DFT results

* D03 Fe₃Ge(110) slab, slab: large: the study of adsorption in BEEF-vdW (on RPBE's structures) spread of the adsorption energy of N over BEEF-vdW's ensemble 0.30 eV, spread of the adsorption energy of O over BEEF-vdW's ensemble 0.20 eV, spread of the adsorption energy of N less that of O over BEEF-vdW's ensemble 0.26 eV
* Ni₃₀OsSi₉(211) slab in I4/m: the study of adsorption in BEEF-vdW (on RPBE's structures) spread of the adsorption energy of N over BEEF-vdW's ensemble 0.15 eV, spread of the adsorption energy of O over BEEF-vdW's ensemble 0.14 eV, spread of the adsorption energy of N less that of O over BEEF-vdW's ensemble 0.17 eV